First-principles data

Mg2AuAg (#225) by vdW-DF2 => density of states within about 0.2 eV of the Fermi energy 0.299 states/eV per atom, mean magnitude of the group velocity on the Fermi surface 12.25 10⁵ m/s, Drude plasma energy ħω_p averaged over directions 7.912 eV, (ρλ)_avg over directions 9.976 10⁻¹⁶ Ω m²
TiNbMo4 (#164) by HSE06 => B0 234 GPa